Computed values

Formula & Symmetry & System & Method & Remark & Result \\
\hline
gaseous ethyldimethylamine (NEtMe2) & - & C atom (bonded to 3 H and C), isolated molecule & all-electron r2SCAN ΔSCF on r2SCAN+rVV10 geometries & - & EB(C 1s) − EB(C 1s of C bonded to 4 H in gas-phase CH4) -0.34 eV \\
bare monoclinic HfO2(001) & - & C atom (in C4H10AlO; bonded to 3 H and C; one of 2 alike) of reacted AlMe2(OiPr) (split into C4H10AlO (on Hf and O) and CH3 (on Hf)), coverage 0.95 per nm² & PBEsol ΔSCF on r2SCAN+rVV10 geometries & not checked against measurements; the surface is metastable, as it has a lower form; other products may be lower & C 1s CLS (zero at C attached to 3 H and C in gas-phase Me2AlOiPr) -0.03 eV \\
SiO2 on (11-20) 4H-SiC & - & C atom (bonded to 1 H at 1.09 Å and 3 Si at 1.85 to 1.88 Å; bonded to the added H; 2.2 Å into the 4H-SiC from the interface) at a Si vacancy with added 2 H (charge -1; spin moment 1 μB; 2.1 Å into the 4H-SiC from the interface) in a stack & r2SCAN ΔSCF on HSE06 geometries & atoms' shifts narrowly missed their lab check; one small model of the interface; the mean of any spin-split line & ΔEB(C 1s) relative to the same atom in the defect-free system -0.59 eV \\
hydroxylated α-Al2O3(0001), with 15.3 bridging OH per nm² & - & C atom (in a molecule with no bond to the surface; bonded to 3 H and N; one of 6 alike) of intact adsorbed ZrCp(NMe2)3, coverage 0.73 per nm² & PBEsol ΔSCF on r2SCAN+rVV10 geometries & not checked against measurements & C 1s core-level shift relative to C bonded to 3 H and N in gas-phase ZrCp(NMe2)3 -1.25 eV \\
amorphous InGaZnO4 with a surface OH density of 6.9 nm⁻² & - & C atom (in C7H11NZr; bonded to H, 2 C and Zr; one of 5 alike) of the adsorbed product of the step O-H* + O-Zr(C5H5)(NMe2)2* → (O)2Zr(C5H5)(NMe2)* + HNMe2 (earlier: ZrCp(NMe2)3 binds at O-H and loses NMe2 as HNMe2), adsorbate coverage of 0.86 per nm² & PBEsol ΔSCF on r2SCAN+rVV10 geometries & not checked against measurements; one small patch, and a learned potential made the glass; the surface is metastable, as it has a lower form; the product may have lower forms & carbon 1s core-level binding-energy shift relative to carbon bonded to H, 2 carbon and Zr in gaseous cyclopentadienyltris(dimethylamino)zirconium 0.01 eV \\
bare AlN(10-10) surface & - & C atom (bonded to 2 C and F) of intact adsorbed hexafluorobutadiene, adsorbate coverage of 1.08 per nm² & HSE06 ΔSCF on r2SCAN+rVV10 geometries & not checked against measurements; at best metastable, as a reacted form is lower; less sure, as electrons probably drifted into a level that the hole pulls down & C 1s XPS binding-energy shift vs. the C with 2 C and F neighbors in gas-phase C4F6 -1.85 eV \\
4H-SiC & P63mc & interstitial Rh, 4H polytype, charge +3, atom: C with 4 Si at 1.92 to 2.00 Å and 1 Rh at 2.20 Å, 2.2 Å from the defect & HSE06 ΔSCF on r2SCAN geometries & such values missed their lab check & C 1s core-level shift relative to the same site in the perfect crystal 2.19 eV; C 1s BE shift referenced to the mean over C sites in the pristine host 2.22 eV \\
dehydrated amorphous SiO2 with strained, exposed Si sites and 1.4 free OH/nm² & - & C atom (bonded to 2 H, O and C; one of 4 alike) of intact adsorbed Si(OEt)4, adsorbate coverage of 0.69 per nm² & HSE06 ΔSCF on r2SCAN+rVV10 geometries & not checked against measurements; one small patch, and a learned potential made the glass; the surface is metastable, as it has a lower form; at best metastable, as a reacted form is lower & C 1s XPS binding-energy shift from gaseous TEOS C bonded to 2 H, O and C 0.41 eV \\